Simulation summary

Compound & Symmetry & System & Method & Remark & Result & lab value \\
\hline
RuCoNi & Pmm2 & - & PBEsol & - & ΔE_f 0.11 eV atom⁻¹ & - \\
Mg3ZnGa4(100) slab & Immm & 7.5 Å thin film & vdW-DF3-opt1 & doubtful: it includes the strain energy of another functional's geometry & surface energy γ 0.74 J m-2 & - \\
CdHg2Te3(110) slab & F222 & 7.5 Å thin film & HSE06 & doubtful & WF 4.56 eV & - \\
NbMoN & P3m1 & (11-20) surface, 4.6 Å film & MS0 & - & density of electronic states g(E) within roughly 0.2 eV on either side of the Fermi level 1.006 states/eV per atom & - \\
CrB-type NbB & Cmcm & Pt on the Nb site (Pt_Nb), 1 in every 14 substituted & LDA & doubtful: it includes the strain energy of another functional's geometry & ΔE_sub 2.23 eV & - \\
MgCdZn2O4 & Pmm2 & Al on the Zn site (Al_Zn), 1 in every 8 substituted & WC & doubtful: it includes the strain energy of another functional's geometry & ΔE_sub -3.44 eV & - \\
Cr2Ir & Fd-3m & Cu substituting for Cr, 1 in 16 & r2SCAN & - & density of electronic states g(E) within roughly 0.4 eV on either side of the Fermi level 0.761 states/eV per atom & - \\
Pd3Bi & Pmma & (100) surface, 21.1 Å film & AM05 & doubtful: it includes the strain energy of another functional's geometry & surface energy γ 1.08 J m-2 & - \\
V2Ru3 & I4/mmm & neutral Ru monovacancy (v_Ru) (4-fold site), 25-atom supercell & optB88-vdW & - & density of electronic states g(E) within roughly 0.4 eV on either side of the Fermi level 0.938 states/eV per atom & - \\
Ni3PtAg5 & Imm2 & - & SevenNet-l3i5 (machine-learned potential) & - & Voigt–Reuss–Hill shear modulus 32.77 GPa; modulus of elasticity (Hill average) 90.32 GPa; highest zone-center phonon frequency of the computed cell 208.9 1/cm; energy relative to the composition-weighted average of Ni4Ag5 and Pt4Ag5 in their I4/mmm forms -6.858 meV per atom; Poisson's ratio from the Hill-averaged bulk and shear moduli 0.378; isotropic aggregate V_P 3.929 km/s & - \\
orthorhombic SiS2 & - & Rh on the Si site (Rh_Si), 25% Rh-doped & HSE06 & - & calculated energy gap between occupied and unoccupied states 1.224 eV; net spin magnetic moment per cell 1 μB; largest on-site spin moment 0.489 μB & - \\
RbSn2Cl5 & I4/mcm & Ga substituting for Sn, 12.5% Ga & mBEEF & - & net spin magnetic moment per cell 1.001 μB; largest on-site spin moment 0.421 μB & - \\
Y4GaAsS2 & P2/m & - & r2SCAN & - & cell length a 7.044 angstrom; b 3.973 angstrom; unit-cell edge length c 7.046 angstrom & - \\
La2ZnIn(110) slab & P4/mmm & 8.0 Å thin film & r2SCAN & - & average nearest-neighbor distance ⟨d_NN⟩ 3.237 angstrom; slab thickness between the outermost nuclei 5.312 angstrom; closest atom–atom distance 3.160 angstrom & - \\
IrNiCuAg4 & Cm & - & r2SCAN & - & V/N 14.9 Å3/atom & - \\
SrMgGa4 & P-6m2 & - & HSE06 & doubtful: it includes the strain energy of another functional's geometry & ΔE_f -0.34 eV atom⁻¹ & - \\
Ba4Sn2Bi5 & P2/m & - & LDA & - & V/N 35.8 Å3/atom & - \\
FeBi2O6 & P42/mnm & As on the Bi site (As_Bi), 1 in every 8 substituted & PBEsol & - & density of electronic states g(E) within roughly 0.4 eV on either side of the Fermi level 0.331 states/eV per atom; spin polarization P close to the Fermi level -8.20 %; net spin magnetic moment per cell 9.942 μB; largest on-site spin moment 2.776 μB & - \\
Fr5HF4(110) slab & I4/m & 13.7 Å thin film & HSE06 & - & electron affinity 0.65 eV & - \\
Ti6TaSiC4 & P-6m2 & neutral Ta monovacancy (V_Ta), 48-atom supercell, referenced to the pure elements & PBEsol & - & defect formation energy 2.43 eV & - \\
La2Ti2O7 & C2/m & - & GW (G0W0@PBEsol) & - & calculated largest energy gap near the Fermi level 6.005 eV; calculated energy gap between occupied and unoccupied states 6.005 eV & La2Ti2O7 (P21): optical gap = 4.0 eV \\
FrInO2 & I-42d & (110) surface, 11.2 Å film & HISS & - & calculated bandgap energy 3.49 eV & - \\
chalcopyrite CdSnAs2 & I-42d & Li on the Cd site (Li_Cd), 1 in every 8 substituted & HSE06 & doubtful & ΔE_sub 0.28 eV & - \\
Sn2Si9C & P3m1 & Ga substituting for Si (site 6 of 9), 1 in 27 & MS-B86bl & - & density of electronic states g(E) within roughly 0.4 eV on either side of the Fermi level 0.073 states/eV per atom & - \\
epsilon-In2S3 & - & Te on the S site (Te_S), 1 in every 24 substituted & PET-OMat-S (machine-learned potential) & - & ΔE_sub 0.96 eV & - \\
BaAuAl6 & P4/mmm & - & r²SCAN+SOC & - & density of electronic states g(E) within roughly 0.4 eV on either side of the Fermi level 0.241 states/eV per atom & - \\
SrMg5P4(11-20) slab & P-3m1 & 6.3 Å thin film & r²SCAN+D3(BJ)-ATM & - & calculated bandgap energy 1.35 eV & - \\
Fe2Ir(001) slab & Cmcm & 6.0 Å thin film & SevenNet-0 (machine-learned potential) & not the ground state & surface energy γ 1.80 J m-2 & - \\
Y2Pd2In(100) slab & P4/mbm & 7.7 Å thin film & r²SCAN+SOC & - & WF 3.12 eV & - \\
Fe4Co5 & I4/mmm & - & r²SCAN+rVV10 & - & V/N 11.2 Å3/atom & - \\
SrAgBiSe3 & P21/m & (010) surface, 10.4 Å film & rev-vdW-DF2 & - & electron affinity 4.15 eV & - \\
TiMoSn & I4/mmm & - & SCAN+rVV10 & doubtful: it includes the strain energy of another functional's geometry & ΔE_f -0.21 eV atom⁻¹ & - \\